{"formula": "orthorhombic Sn2RhLa(001)", "sg": "#63", "case": "9.2 Å thick", "xc": "rev-vdW-DF2", "remark": "doubtful: it includes the strain energy of another functional's geometry", "surface energy [J m-2]": 0.95}
{"formula": "hexagonal barium nickel trioxide (BaNiO3)", "sg": "#186", "case": "substitutional Be on the Ni site (Be_Ni), 1 of 6 replaced", "xc": "hybrid DFT (HSE06)", "remark": "doubtful: it includes the strain energy of another functional's geometry", "substitution energy E_sub [eV]": 0.34}
{"formula": "monoclinic Ba3NF3(010)", "sg": "#11", "case": "4.0 Å thick", "xc": "hybrid DFT (HSE06)", "computed band gap [eV]": 1.68}
{"formula": "CrIr3", "sg": "P63/mmc", "case": "(0001) surface, 6.4 Å film", "xc": "DFT (r2SCAN)", "remark": "doubtful", "DOS near EF (about ±0.2 eV) [states/eV per atom]": 1.226, "near-EF spin polarization [%]": 35.12, "maximum spin magnetic moment on a single atom [Bohr magnetons]": 3.085}
{"formula": "A15 Nb3Te", "xc": "WC", "DOS near EF (about ±0.4 eV) [states/eV per atom]": 0.546}
{"formula": "rhombohedral CuCo3NbTa", "sg": "#160", "case": "substitutional Ti on the Ta site (Ti_Ta), 1 of 4 replaced", "xc": "vdW-DF3-opt1", "remark": "doubtful: it includes the strain energy of another functional's geometry", "substitution energy E_sub [eV]": -0.29}
{"formula": "orthorhombic NiCo2Rb2S4", "sg": "#69", "case": "neutral Co monovacancy (V_Co), 36-site supercell", "xc": "hybrid DFT (HSE06)", "computed HOMO-LUMO energy gap ΔEHL [eV]": 1.389, "total spin moment per cell [Bohr magnetons]": 9, "maximum spin magnetic moment on a single atom [Bohr magnetons]": 1.911}
{"formula": "germanium(II) telluride (GeTe)", "case": "(100)-cut slab, ~12 Å thick, outermost Ge replaced by Sn", "xc": "DFT (PBEsol)", "remark": "doubtful", "work function Φ [eV]": 3.53}
{"formula": "rhombohedral Zr6BI12", "sg": "#148", "case": "neutral Zr monovacancy (V_Zr), 38-site supercell", "xc": "HISS", "DOS near EF (about ±0.4 eV) [states/eV per atom]": 0.053}
{"formula": "cubic IrK2RbH6", "sg": "#225", "case": "neutral H monovacancy (V_H), 30-site supercell", "xc": "DFT (r2SCAN)", "average outward displacement of the defect's nearest neighbors [Å]": -0.021, "max. displacement of host atoms [Å]": 0.384}
{"formula": "monoclinic Al4InAs2Sb3", "sg": "#8", "xc": "hybrid DFT (HSE06)", "computed band gap [eV]": 1.45}
{"formula": "hexagonal CoIrNb", "sg": "#194", "xc": "DFT-LDA", "bulk modulus K [GPa]": 313}
{"formula": "monoclinic CN5H4Cl", "sg": "#9", "case": "substitutional Te on the Cl site (Te_Cl), 1 of 4 replaced", "xc": "DFT (PBEsol)", "total spin moment per cell [Bohr magnetons]": 1, "maximum spin magnetic moment on a single atom [Bohr magnetons]": 0.152}
{"formula": "Sn2S3Se", "sg": "P3m1", "xc": "PBE0@PBE", "computed largest energy gap near the Fermi level [eV]": 2.100, "computed HOMO-LUMO energy gap ΔEHL [eV]": 2.100}
{"formula": "RbK2Cu3As2", "sg": "R-3m", "case": "P substituting for As, 1 in 8", "xc": "r2SCAN50", "computed largest energy gap near the Fermi level [eV]": 4.322, "computed HOMO-LUMO energy gap ΔEHL [eV]": 4.322}
{"formula": "rhombohedral FeThH6", "sg": "#166", "case": "neutral Fe-on-Th antisite defect (Fe_Th), 32-site supercell", "xc": "mBEEF", "computed largest energy gap near the Fermi level [eV]": 0.798, "computed HOMO-LUMO energy gap ΔEHL [eV]": 0.798}
{"formula": "Hf2ZnIn", "case": "(110) film, about 8 Å thick, with Ga for the outermost In", "xc": "DFT (PBEsol)", "mean nearest-neighbour distance [Å]": 2.842, "thickness d from the bottommost to the topmost atom [Å]": 6.264, "separation between a replacement atom and the closest atom in the rest of the thin film [Å]": 2.926}
{"formula": "orthorhombic lunar caustic (AgNO3)", "sg": "#18", "case": "(001) surface, 10.2 Å thick", "xc": "hybrid DFT (HSE06)", "surface energy [J m-2]": 0.16}
{"formula": "rhombohedral Pd4W(10-11)", "sg": "#166", "case": "4.8 Å thick", "xc": "hybrid DFT (HSE06)", "DOS near EF (about ±0.2 eV) [states/eV per atom]": 0.665}
{"formula": "IrRh8", "sg": "I4/mmm", "case": "(001) surface, 5.7 Å film", "xc": "DFT-LDA", "work function Φ [eV]": 5.17}
{"formula": "orthorhombic Pt2SeSO8", "sg": "#38", "xc": "PBE0-1/3", "computed band gap [eV]": 3.21}
{"formula": "tetragonal Pt2MnTa(100)", "sg": "#139", "case": "3.9 Å thick", "xc": "HSE03", "work function Φ [eV]": 4.69}
{"formula": "orthorhombic MgCaSb2(100)", "sg": "#59", "case": "6.5 Å thick", "xc": "DFT (PBEsol)", "surface energy [J m-2]": 0.88}
{"formula": "cubic Cu4AuHf", "sg": "#216", "xc": "HISS", "DOS near EF (about ±0.4 eV) [states/eV per atom]": 0.324}